Relaxed structures from a DFT study of a neutral B atom on Ga's site in clean GaAs(001)-c(4×4)β

They can include metastable forms and reference structures, such as a clean host or a free molecule. Learned potentials proposed many of the starting structures, and made any amorphous part.

A slab (As62BGa47H12), relaxed in r2SCAN+rVV10 with the first 28 atoms held:
122
Lattice="11.2954 0 0 0 11.2954 0 0 0 32.5" pbc="T T F"
H 3.413 0.589 6
H 9.061 0.589 6
H 5.058 2.235 6
H 10.706 2.235 6
H 0.589 3.413 6
H 6.237 3.413 6
H 3.413 6.237 6
H 9.061 6.237 6
H 5.058 7.882 6
H 10.706 7.882 6
H 0.589 9.061 6
H 6.237 9.061 6
As 4.236 1.412 6.994
As 9.883 1.412 6.994
As 1.412 4.236 6.994
As 7.06 4.236 6.994
As 4.236 7.06 6.994
As 9.883 7.06 6.994
As 1.412 9.883 6.994
As 7.06 9.883 6.994
Ga 0 0 8.406
Ga 5.648 0 8.406
Ga 2.824 2.824 8.406
Ga 8.472 2.824 8.406
Ga 0 5.648 8.406
Ga 5.648 5.648 8.406
Ga 2.824 8.472 8.406
Ga 8.472 8.472 8.406
As 1.423 1.373 9.817
As 7.07 1.373 9.818
As 4.197 4.245 9.82
As 9.842 4.249 9.816
As 1.422 7.021 9.818
As 7.073 7.019 9.815
As 4.196 9.895 9.815
As 9.846 9.894 9.82
Ga 5.609 2.783 11.202
Ga 11.255 2.788 11.19
Ga 5.611 8.432 11.187
Ga 11.26 8.434 11.202
Ga 2.747 5.573 11.265
Ga 8.397 5.573 11.268
Ga 2.75 11.22 11.263
Ga 8.396 11.223 11.265
As 4.19 1.361 12.625
As 9.838 1.374 12.616
As 4.195 7.018 12.613
As 9.839 7.014 12.625
As 1.338 4.169 12.661
As 6.993 4.168 12.669
As 1.351 9.817 12.669
As 6.989 9.812 12.657
Ga 2.769 2.76 14.047
Ga 11.235 11.26 14.046
Ga 8.43 2.764 14.06
Ga 5.581 5.605 14.05
Ga 11.231 5.599 14.061
Ga 2.794 8.411 14.055
Ga 8.424 8.414 14.051
Ga 5.584 11.235 14.055
As 7.013 1.339 15.455
As 1.359 1.358 15.468
As 4.163 4.19 15.451
As 9.823 4.188 15.485
As 1.378 6.999 15.455
As 7.01 7.002 15.463
As 4.186 9.826 15.491
As 9.822 9.849 15.451
Ga 5.579 2.758 16.825
Ga 11.259 8.437 16.825
Ga 11.245 2.77 16.889
Ga 2.759 5.582 16.894
Ga 8.403 5.601 16.898
Ga 5.613 8.403 16.896
Ga 2.761 11.243 16.892
Ga 8.422 11.245 16.894
As 9.866 7.04 18.249
As 4.176 1.386 18.275
As 9.829 1.369 18.313
As 6.97 4.144 18.256
As 1.346 4.181 18.32
As 4.193 6.976 18.304
As 1.328 9.834 18.282
As 7.034 9.817 18.311
Ga 2.757 2.761 19.734
Ga 8.402 2.801 19.701
Ga 5.565 5.502 19.712
Ga 11.207 5.611 19.701
Ga 2.759 8.417 19.657
Ga 8.51 8.442 19.712
Ga 5.59 11.253 19.656
Ga 11.246 11.256 19.734
As 7.174 6.836 20.993
As 4.136 9.874 21.023
As 7.013 1.343 21.099
As 1.33 1.385 21.14
As 9.711 4.299 21.133
As 1.372 6.997 21.099
As 4.137 4.143 21.226
As 9.866 9.873 21.226
Ga 5.652 8.36 22.146
B 8.404 5.604 22.187
Ga 11.182 2.828 22.542
Ga 8.522 0.15 22.616
Ga 5.525 2.591 22.569
Ga 2.564 5.487 22.616
Ga 0.123 8.484 22.569
Ga 2.757 11.251 22.584
As 7.21 4.435 23.454
As 9.574 6.798 23.453
As 4.314 7.062 23.681
As 6.948 9.696 23.683
As 4.131 1.287 24.15
As 9.915 1.468 24.14
As 1.246 4.094 24.142
As 1.427 9.878 24.15
As 6.161 6.059 25.037
As 7.951 7.848 25.036
As 8.764 3.441 25.107
As 10.569 5.247 25.108
As 3.394 8.786 25.209
As 5.221 10.615 25.209

A slab (As62BGa47H12), relaxed in r2SCAN+rVV10 with the first 28 atoms held:
122
Lattice="11.2954 0 0 0 11.2954 0 0 0 32.5" pbc="T T F"
H 3.413 0.589 6
H 9.061 0.589 6
H 5.058 2.235 6
H 10.706 2.235 6
H 0.589 3.413 6
H 6.237 3.413 6
H 3.413 6.237 6
H 9.061 6.237 6
H 5.058 7.882 6
H 10.706 7.882 6
H 0.589 9.061 6
H 6.237 9.061 6
As 4.236 1.412 6.994
As 9.883 1.412 6.994
As 1.412 4.236 6.994
As 7.06 4.236 6.994
As 4.236 7.06 6.994
As 9.883 7.06 6.994
As 1.412 9.883 6.994
As 7.06 9.883 6.994
Ga 0 0 8.406
Ga 5.648 0 8.406
Ga 2.824 2.824 8.406
Ga 8.472 2.824 8.406
Ga 0 5.648 8.406
Ga 5.648 5.648 8.406
Ga 2.824 8.472 8.406
Ga 8.472 8.472 8.406
As 1.423 1.373 9.814
As 7.069 1.375 9.821
As 4.198 4.245 9.823
As 9.845 4.247 9.813
As 1.423 7.021 9.82
As 7.071 7.021 9.812
As 4.196 9.895 9.813
As 9.845 9.894 9.822
Ga 5.611 2.785 11.21
Ga 11.257 2.786 11.19
Ga 5.61 8.433 11.187
Ga 11.259 8.433 11.206
Ga 2.749 5.573 11.268
Ga 8.398 5.574 11.256
Ga 2.749 11.22 11.259
Ga 8.396 11.223 11.268
As 4.185 1.357 12.625
As 9.841 1.375 12.618
As 4.197 7.02 12.614
As 9.833 7.009 12.621
As 1.338 4.165 12.662
As 7.002 4.179 12.668
As 1.353 9.821 12.668
As 6.987 9.81 12.659
Ga 11.237 11.26 14.05
Ga 2.768 2.754 14.052
Ga 8.44 2.776 14.058
Ga 5.594 5.617 14.053
Ga 11.224 5.593 14.055
Ga 2.795 8.415 14.055
Ga 8.418 8.406 14.05
Ga 5.578 11.231 14.057
As 7.009 1.355 15.432
As 4.179 4.188 15.433
As 1.365 7.001 15.437
As 9.824 9.835 15.439
As 1.352 1.358 15.484
As 9.835 4.186 15.503
As 7.007 7.015 15.49
As 4.186 9.819 15.503
Ga 5.589 2.765 16.826
Ga 2.764 5.584 16.843
Ga 11.251 8.425 16.829
Ga 8.419 11.251 16.842
Ga 11.253 2.771 16.93
Ga 8.409 5.602 16.908
Ga 5.607 8.415 16.941
Ga 2.755 11.234 16.898
As 9.804 1.33 18.298
As 4.176 1.392 18.262
As 6.982 4.141 18.268
As 1.418 4.187 18.313
As 4.152 6.951 18.3
As 9.869 7.032 18.272
As 1.322 9.816 18.287
As 7.03 9.899 18.308
Ga 5.583 0.023 19.698
Ga 8.373 2.736 19.703
Ga 5.514 5.461 19.7
Ga 11.276 5.607 19.679
Ga 2.734 8.391 19.677
Ga 8.507 8.507 19.664
Ga 11.229 11.235 19.727
Ga 2.808 2.759 19.764
As 7.002 7.006 20.835
As 9.903 4.106 21.003
As 4.109 9.899 20.994
As 1.34 1.366 21.099
As 6.868 1.492 21.237
As 1.38 6.972 21.169
As 9.844 9.882 21.243
As 4.282 4 21.347
Ga 8.387 5.559 22.144
Ga 5.58 8.41 22.155
Ga 2.824 0.043 22.519
B 5.561 2.639 22.462
Ga 8.46 0.166 22.617
Ga 11.232 2.74 22.571
Ga 0.171 8.557 22.641
Ga 2.599 5.415 22.671
As 6.931 4.151 23.501
As 9.669 6.91 23.707
As 4.266 7.092 23.705
As 6.955 9.672 23.691
As 4.326 1.532 23.819
As 9.891 1.41 24.147
As 1.499 10.03 24.138
As 1.227 4.048 24.199
As 8.656 3.305 25.121
As 6.03 5.971 25.051
As 7.828 7.809 25.136
As 5.267 10.81 25.079
As 10.516 5.127 25.209
As 3.461 8.946 25.194

A slab (As62BGa47H12), relaxed in r2SCAN+rVV10 with the first 28 atoms held:
122
Lattice="11.2954 0 0 0 11.2954 0 0 0 32.5" pbc="T T F"
H 3.413 0.589 6
H 9.061 0.589 6
H 5.058 2.235 6
H 10.706 2.235 6
H 0.589 3.413 6
H 6.237 3.413 6
H 3.413 6.237 6
H 9.061 6.237 6
H 5.058 7.882 6
H 10.706 7.882 6
H 0.589 9.061 6
H 6.237 9.061 6
As 4.236 1.412 6.994
As 9.883 1.412 6.994
As 1.412 4.236 6.994
As 7.06 4.236 6.994
As 4.236 7.06 6.994
As 9.883 7.06 6.994
As 1.412 9.883 6.994
As 7.06 9.883 6.994
Ga 0 0 8.406
Ga 5.648 0 8.406
Ga 2.824 2.824 8.406
Ga 8.472 2.824 8.406
Ga 0 5.648 8.406
Ga 5.648 5.648 8.406
Ga 2.824 8.472 8.406
Ga 8.472 8.472 8.406
As 1.425 1.371 9.817
As 7.07 1.374 9.818
As 4.197 4.246 9.82
As 9.845 4.247 9.815
As 1.422 7.021 9.818
As 7.071 7.021 9.815
As 4.195 9.896 9.815
As 9.845 9.894 9.82
Ga 5.611 2.785 11.201
Ga 11.258 2.785 11.193
Ga 5.609 8.435 11.19
Ga 11.258 8.432 11.201
Ga 2.748 5.574 11.267
Ga 8.397 5.573 11.259
Ga 2.75 11.22 11.267
Ga 8.397 11.223 11.267
As 4.194 1.364 12.624
As 9.841 1.372 12.619
As 4.193 7.02 12.616
As 9.834 7.011 12.62
As 1.34 4.167 12.663
As 6.997 4.173 12.664
As 1.348 9.814 12.668
As 6.987 9.814 12.66
Ga 5.588 5.611 14.048
Ga 8.419 8.408 14.048
Ga 2.778 2.762 14.051
Ga 8.435 2.772 14.055
Ga 11.224 5.595 14.055
Ga 2.786 8.409 14.059
Ga 5.588 11.243 14.059
Ga 11.235 11.252 14.051
As 4.18 4.195 15.45
As 9.818 9.833 15.45
As 1.363 1.354 15.465
As 7.023 1.355 15.454
As 9.825 4.188 15.492
As 1.363 6.99 15.454
As 7.007 7.006 15.473
As 4.178 9.834 15.484
Ga 5.6 2.775 16.837
Ga 11.242 8.417 16.837
Ga 11.253 2.763 16.888
Ga 2.757 5.575 16.879
Ga 8.403 5.602 16.905
Ga 5.599 8.418 16.892
Ga 2.76 11.245 16.898
Ga 8.43 11.248 16.879
As 9.867 1.329 18.307
As 4.186 1.398 18.268
As 1.386 4.144 18.314
As 6.989 4.154 18.289
As 4.146 7.008 18.285
As 9.857 7.022 18.281
As 1.318 9.825 18.275
As 7.003 9.865 18.292
Ga 8.44 2.753 19.68
Ga 5.514 5.534 19.665
Ga 11.255 5.573 19.68
Ga 2.732 8.439 19.689
Ga 8.479 8.494 19.665
Ga 5.569 11.282 19.689
Ga 2.777 2.724 19.774
Ga 11.284 11.237 19.774
As 6.984 7.027 20.889
As 7.013 1.372 21.117
As 9.939 4.072 21.07
As 1.343 6.997 21.117
As 4.01 10.001 21.07
As 1.519 1.197 21.242
As 4.131 4.184 21.221
As 9.827 9.88 21.221
Ga 8.423 5.586 22.2
Ga 5.539 8.473 22.181
B 2.82 11.189 22.349
Ga 8.506 0.16 22.635
Ga 5.439 2.568 22.553
Ga 0.042 2.675 22.637
Ga 2.554 5.503 22.635
Ga 0.148 8.572 22.552
As 7.028 4.297 23.72
As 9.713 6.982 23.719
As 4.277 7.101 23.713
As 6.91 9.734 23.714
As 3.857 1.095 23.76
As 1.621 10.153 23.761
As 9.906 1.43 24.201
As 1.286 4.104 24.203
As 3.289 8.925 25.114
As 5.084 10.721 25.113
As 8.786 3.393 25.233
As 10.617 5.224 25.23
As 6.074 6.126 25.154
As 7.885 7.935 25.153

A slab (As62BGa47H12), relaxed in r2SCAN+rVV10 with the first 28 atoms held:
122
Lattice="11.2954 0 0 0 11.2954 0 0 0 32.5" pbc="T T F"
H 3.413 0.589 6
H 9.061 0.589 6
H 5.058 2.235 6
H 10.706 2.235 6
H 0.589 3.413 6
H 6.237 3.413 6
H 3.413 6.237 6
H 9.061 6.237 6
H 5.058 7.882 6
H 10.706 7.882 6
H 0.589 9.061 6
H 6.237 9.061 6
As 4.236 1.412 6.994
As 9.883 1.412 6.994
As 1.412 4.236 6.994
As 7.06 4.236 6.994
As 4.236 7.06 6.994
As 9.883 7.06 6.994
As 1.412 9.883 6.994
As 7.06 9.883 6.994
Ga 0 0 8.406
Ga 5.648 0 8.406
Ga 2.824 2.824 8.406
Ga 8.472 2.824 8.406
Ga 0 5.648 8.406
Ga 5.648 5.648 8.406
Ga 2.824 8.472 8.406
Ga 8.472 8.472 8.406
As 1.423 1.374 9.818
As 7.07 1.373 9.817
As 4.194 4.243 9.824
As 9.845 4.248 9.812
As 1.423 7.02 9.817
As 7.073 7.024 9.818
As 4.197 9.895 9.812
As 9.845 9.893 9.823
Ga 5.608 2.777 11.203
Ga 11.254 2.789 11.192
Ga 5.611 8.441 11.193
Ga 11.261 8.43 11.201
Ga 2.741 5.571 11.269
Ga 8.404 5.575 11.259
Ga 2.752 11.218 11.259
Ga 8.394 11.224 11.267
As 4.192 1.348 12.629
As 9.836 1.377 12.617
As 4.194 7.019 12.608
As 9.848 7.006 12.627
As 1.326 4.17 12.672
As 6.998 4.172 12.652
As 1.355 9.814 12.662
As 6.985 9.825 12.67
Ga 2.768 2.751 14.035
Ga 5.591 5.608 14.033
Ga 8.425 8.408 14.037
Ga 11.239 11.255 14.033
Ga 8.427 2.777 14.052
Ga 11.225 5.598 14.092
Ga 2.794 8.41 14.052
Ga 5.582 11.241 14.093
As 4.177 4.184 15.416
As 9.829 9.836 15.427
As 1.358 1.351 15.457
As 7.003 1.393 15.471
As 9.787 4.194 15.513
As 1.4 6.996 15.471
As 7.01 7.003 15.453
As 4.189 9.792 15.513
Ga 11.257 8.43 16.821
Ga 8.423 11.251 16.83
Ga 5.576 2.823 16.871
Ga 11.238 2.764 16.87
Ga 2.817 5.571 16.88
Ga 8.349 5.606 16.938
Ga 5.612 8.353 16.93
Ga 2.759 11.232 16.879
As 4.18 1.383 18.247
As 9.86 7.029 18.245
As 9.803 1.356 18.262
As 1.381 4.177 18.254
As 1.353 9.8 18.269
As 7.026 9.857 18.253
As 6.817 4.304 18.398
As 4.307 6.818 18.393
Ga 8.36 2.799 19.64
B 5.553 5.554 19.613
Ga 11.267 5.601 19.64
Ga 2.801 8.358 19.641
Ga 8.441 8.438 19.636
Ga 5.598 11.27 19.641
Ga 2.821 2.818 19.686
Ga 11.243 11.246 19.698
As 6.847 6.846 20.693
As 9.895 4.115 20.981
As 4.318 4.319 20.995
As 4.113 9.896 20.982
As 1.386 1.385 21.066
As 7.014 1.359 21.091
As 1.359 7.014 21.091
As 9.845 9.845 21.187
Ga 8.357 5.578 22.091
Ga 5.579 8.358 22.089
Ga 5.494 2.652 22.498
Ga 11.265 2.755 22.519
Ga 2.652 5.494 22.499
Ga 2.754 11.263 22.521
Ga 8.534 0.144 22.578
Ga 0.144 8.535 22.578
As 9.673 6.957 23.599
As 6.957 9.673 23.6
As 7.074 4.31 23.692
As 4.31 7.074 23.69
As 4.098 1.325 24.053
As 9.939 1.444 24.117
As 1.325 4.097 24.054
As 1.444 9.938 24.119
As 10.669 5.242 25.099
As 6.114 6.115 25.13
As 7.926 7.926 25.095
As 5.242 10.67 25.1
As 8.845 3.403 25.178
As 3.405 8.845 25.178

A slab (As62BGa47H12), relaxed in r2SCAN+rVV10 with the first 28 atoms held:
122
Lattice="11.2954 0 0 0 11.2954 0 0 0 32.5" pbc="T T F"
H 3.413 0.589 6
H 9.061 0.589 6
H 5.058 2.235 6
H 10.706 2.235 6
H 0.589 3.413 6
H 6.237 3.413 6
H 3.413 6.237 6
H 9.061 6.237 6
H 5.058 7.882 6
H 10.706 7.882 6
H 0.589 9.061 6
H 6.237 9.061 6
As 4.236 1.412 6.994
As 9.883 1.412 6.994
As 1.412 4.236 6.994
As 7.06 4.236 6.994
As 4.236 7.06 6.994
As 9.883 7.06 6.994
As 1.412 9.883 6.994
As 7.06 9.883 6.994
Ga 0 0 8.406
Ga 5.648 0 8.406
Ga 2.824 2.824 8.406
Ga 8.472 2.824 8.406
Ga 0 5.648 8.406
Ga 5.648 5.648 8.406
Ga 2.824 8.472 8.406
Ga 8.472 8.472 8.406
As 1.423 1.374 9.813
As 7.067 1.371 9.823
As 4.197 4.245 9.819
As 9.847 4.249 9.817
As 1.422 7.02 9.821
As 7.072 7.021 9.811
As 4.197 9.895 9.816
As 9.844 9.895 9.819
Ga 5.603 2.782 11.204
Ga 11.264 2.788 11.194
Ga 5.612 8.431 11.189
Ga 11.256 8.435 11.201
Ga 2.75 5.571 11.267
Ga 8.399 5.58 11.259
Ga 2.747 11.222 11.259
Ga 8.394 11.216 11.27
As 4.176 1.363 12.63
As 9.84 1.373 12.61
As 4.199 7.016 12.613
As 9.83 7.023 12.627
As 1.352 4.163 12.672
As 6.997 4.174 12.652
As 1.348 9.822 12.662
As 6.99 9.799 12.67
Ga 8.433 2.774 14.04
Ga 5.595 5.604 14.044
Ga 11.227 5.601 14.043
Ga 2.792 8.416 14.041
Ga 5.574 11.232 14.045
Ga 11.234 11.26 14.043
Ga 2.773 2.756 14.085
Ga 8.421 8.406 14.085
As 7.007 1.353 15.418
As 1.365 7.006 15.428
As 1.323 1.36 15.494
As 4.216 4.18 15.465
As 9.826 4.19 15.47
As 7.016 6.964 15.498
As 4.178 9.825 15.483
As 9.819 9.871 15.465
Ga 2.765 5.584 16.828
Ga 11.254 8.436 16.817
Ga 8.412 0.008 16.877
Ga 5.646 2.757 16.867
Ga 11.193 2.774 16.924
Ga 8.416 5.545 16.939
Ga 5.604 8.396 16.884
Ga 2.75 11.241 16.883
As 4.177 1.391 18.247
As 9.866 7.032 18.243
As 7.031 9.854 18.249
As 1.388 4.177 18.26
As 4.175 6.948 18.259
As 1.295 9.854 18.271
As 9.67 1.486 18.4
As 7.139 3.988 18.393
Ga 5.647 0.023 19.619
B 8.415 2.748 19.609
Ga 5.567 5.452 19.642
Ga 11.21 5.541 19.63
Ga 2.74 8.408 19.634
Ga 8.508 8.5 19.642
Ga 11.185 -0.001 19.714
Ga 2.771 2.767 19.71
As 9.709 3.959 20.802
As 7.002 7.008 20.82
As 7.177 1.52 20.895
As 4.133 9.927 20.954
As 1.355 1.357 21.094
As 1.334 6.974 21.081
As 4.154 4.145 21.208
As 9.869 9.862 21.215
Ga 8.402 5.535 22.087
Ga 5.579 8.424 22.128
Ga 11.152 2.751 22.439
Ga 8.528 0.208 22.513
Ga 5.591 2.576 22.488
Ga 2.775 11.25 22.527
Ga 2.567 5.487 22.586
Ga 0.165 8.514 22.585
As 9.723 6.902 23.605
As 6.951 9.738 23.62
As 7.072 4.313 23.684
As 4.303 7.075 23.679
As 4.189 1.275 24.037
As 1.195 4.057 24.028
As 9.908 1.45 24.108
As 1.465 9.926 24.124
As 7.954 7.927 25.038
As 6.122 6.128 25.108
As 8.803 3.386 25.197
As 10.634 5.212 25.17
As 3.405 8.817 25.199
As 5.248 10.641 25.169

A slab (As62BGa47H12), relaxed in r2SCAN+rVV10 with the first 28 atoms held:
122
Lattice="11.2954 0 0 0 11.2954 0 0 0 32.5" pbc="T T F"
H 3.413 0.589 6
H 9.061 0.589 6
H 5.058 2.235 6
H 10.706 2.235 6
H 0.589 3.413 6
H 6.237 3.413 6
H 3.413 6.237 6
H 9.061 6.237 6
H 5.058 7.882 6
H 10.706 7.882 6
H 0.589 9.061 6
H 6.237 9.061 6
As 4.236 1.412 6.994
As 9.883 1.412 6.994
As 1.412 4.236 6.994
As 7.06 4.236 6.994
As 4.236 7.06 6.994
As 9.883 7.06 6.994
As 1.412 9.883 6.994
As 7.06 9.883 6.994
Ga 0 0 8.406
Ga 5.648 0 8.406
Ga 2.824 2.824 8.406
Ga 8.472 2.824 8.406
Ga 0 5.648 8.406
Ga 5.648 5.648 8.406
Ga 2.824 8.472 8.406
Ga 8.472 8.472 8.406
As 1.419 1.371 9.819
As 7.071 1.374 9.817
As 4.199 4.249 9.824
As 9.844 4.246 9.812
As 1.424 7.021 9.817
As 7.07 7.021 9.815
As 4.196 9.895 9.812
As 9.845 9.895 9.823
Ga 5.617 2.786 11.204
Ga 11.249 2.784 11.195
Ga 5.607 8.435 11.189
Ga 11.262 8.431 11.201
Ga 2.75 5.58 11.27
Ga 8.398 5.571 11.255
Ga 2.747 11.213 11.261
Ga 8.395 11.225 11.268
As 4.189 1.36 12.61
As 9.827 1.377 12.63
As 4.192 7.032 12.627
As 9.838 7.005 12.613
As 1.338 4.167 12.654
As 7.01 4.171 12.671
As 1.355 9.805 12.674
As 6.984 9.816 12.657
Ga 2.773 2.756 14.032
Ga 5.596 5.612 14.039
Ga 8.421 8.404 14.032
Ga 11.236 11.253 14.037
Ga 8.431 2.774 14.093
Ga 11.227 5.592 14.051
Ga 2.791 8.415 14.093
Ga 5.576 11.244 14.05
As 4.178 4.186 15.419
As 9.822 9.829 15.424
As 1.362 1.355 15.451
As 6.968 1.363 15.466
As 9.864 4.182 15.516
As 1.369 6.962 15.466
As 7.014 7.007 15.463
As 4.176 9.87 15.516
Ga 11.25 8.419 16.813
Ga 8.413 11.244 16.822
Ga 2.753 0.006 16.936
Ga 0.012 2.758 16.927
Ga 5.525 2.771 16.873
Ga 2.765 5.52 16.881
Ga 8.416 5.601 16.889
Ga 5.608 8.422 16.88
As 9.831 1.325 18.247
As 6.981 4.146 18.245
As 4.149 6.984 18.237
As 9.893 7.006 18.253
As 1.323 9.828 18.254
As 7.004 9.89 18.26
As 4.024 1.543 18.412
As 1.541 4.022 18.417
Ga 5.547 0.028 19.644
Ga 8.415 2.74 19.633
Ga 0.027 5.55 19.643
Ga 5.463 5.465 19.617
Ga 2.743 8.411 19.633
Ga 8.507 8.504 19.627
Ga 0.001 0.004 19.694
B 2.766 2.765 19.685
As 6.985 6.984 20.788
As 1.521 1.52 20.916
As 3.979 3.979 21.006
As 9.894 4.118 20.973
As 4.118 9.893 20.974
As 7.012 1.354 21.095
As 1.355 7.011 21.095
As 9.892 9.892 21.184
Ga 8.406 5.601 22.126
Ga 5.603 8.407 22.125
Ga 2.771 0.019 22.46
Ga 5.426 2.554 22.51
Ga 0.021 2.772 22.459
Ga 2.554 5.425 22.511
Ga 8.531 0.133 22.578
Ga 0.135 8.531 22.577
As 7.022 4.299 23.617
As 4.3 7.022 23.615
As 9.693 6.945 23.67
As 6.945 9.692 23.671
As 4.086 1.271 24.108
As 9.977 1.438 24.053
As 1.271 4.085 24.109
As 1.438 9.976 24.055
As 8.792 3.338 25.111
As 6.078 6.078 25.092
As 7.891 7.891 25.12
As 3.339 8.791 25.11
As 10.61 5.183 25.163
As 5.184 10.609 25.164

A slab (As62BGa47H12), relaxed in r2SCAN+rVV10 with the first 28 atoms held:
122
Lattice="11.2954 0 0 0 11.2954 0 0 0 32.5" pbc="T T F"
H 3.413 0.589 6
H 9.061 0.589 6
H 5.058 2.235 6
H 10.706 2.235 6
H 0.589 3.413 6
H 6.237 3.413 6
H 3.413 6.237 6
H 9.061 6.237 6
H 5.058 7.882 6
H 10.706 7.882 6
H 0.589 9.061 6
H 6.237 9.061 6
As 4.236 1.412 6.994
As 9.883 1.412 6.994
As 1.412 4.236 6.994
As 7.06 4.236 6.994
As 4.236 7.06 6.994
As 9.883 7.06 6.994
As 1.412 9.883 6.994
As 7.06 9.883 6.994
Ga 0 0 8.406
Ga 5.648 0 8.406
Ga 2.824 2.824 8.406
Ga 8.472 2.824 8.406
Ga 0 5.648 8.406
Ga 5.648 5.648 8.406
Ga 2.824 8.472 8.406
Ga 8.472 8.472 8.406
As 1.42 1.376 9.812
As 7.074 1.363 9.825
As 4.187 4.25 9.827
As 9.845 4.247 9.807
As 1.433 7.017 9.824
As 7.071 7.021 9.807
As 4.2 9.892 9.811
As 9.841 9.904 9.826
Ga 5.606 2.78 11.189
Ga 11.254 2.79 11.189
Ga 8.397 5.574 11.244
Ga 5.613 8.431 11.186
Ga 11.264 8.438 11.189
Ga 2.75 11.221 11.245
Ga 2.748 5.575 11.3
Ga 8.397 11.222 11.3
As 4.186 1.357 12.605
As 9.833 1.41 12.64
As 6.996 4.173 12.638
As 4.233 7.013 12.638
As 9.835 7.012 12.594
As 1.356 9.822 12.65
As 1.302 4.174 12.684
As 6.994 9.774 12.682
Ga 2.765 2.755 14.023
Ga 2.801 8.419 14.032
Ga 5.578 11.23 14.032
Ga 11.243 11.266 14.024
Ga 8.424 2.831 14.083
Ga 5.65 5.601 14.077
Ga 11.167 5.608 14.081
Ga 8.43 8.348 14.076
As 1.334 1.384 15.45
As 7.009 1.354 15.403
As 4.178 4.187 15.401
As 1.364 7.004 15.403
As 9.827 9.835 15.4
As 4.21 9.804 15.472
As 9.669 4.346 15.606
As 7.168 6.846 15.594
Ga 5.645 2.823 16.783
Ga 2.759 5.583 16.801
B 8.408 5.601 16.842
Ga 11.195 8.372 16.783
Ga 8.423 11.247 16.801
Ga 11.195 2.823 16.86
Ga 5.662 8.356 16.868
Ga 2.761 11.245 16.856
As 7.146 4.314 18.057
As 9.699 6.867 18.053
As 9.832 1.328 18.231
As 4.211 1.422 18.212
As 1.389 4.18 18.238
As 4.15 6.981 18.222
As 1.295 9.801 18.219
As 7.031 9.862 18.229
Ga 8.422 2.808 19.549
Ga 5.576 5.519 19.55
Ga 11.202 5.592 19.55
Ga 2.734 8.414 19.607
Ga 8.495 8.434 19.551
Ga 5.595 11.281 19.607
Ga 2.782 2.767 19.68
Ga 11.243 11.233 19.68
As 7.004 7.008 20.812
As 4.106 9.905 20.948
As 7.009 1.406 21.021
As 9.897 4.115 20.959
As 1.311 7.003 21.022
As 1.365 1.352 21.063
As 4.186 4.157 21.141
As 9.855 9.826 21.142
Ga 8.419 5.592 22.129
Ga 5.585 8.428 22.117
Ga 8.521 0.154 22.505
Ga 11.257 2.756 22.504
Ga 2.563 5.49 22.505
Ga 2.762 11.249 22.516
Ga 5.493 2.573 22.554
Ga 0.144 8.52 22.554
As 4.292 7.07 23.641
As 6.942 9.721 23.643
As 7.065 4.305 23.663
As 9.707 6.946 23.661
As 4.094 1.274 24.097
As 9.918 1.432 24.076
As 1.285 4.094 24.077
As 1.442 9.917 24.099
As 6.088 6.107 25.092
As 7.905 7.923 25.092
As 8.81 3.37 25.164
As 10.642 5.203 25.163
As 3.378 8.799 25.17
As 5.212 10.634 25.17
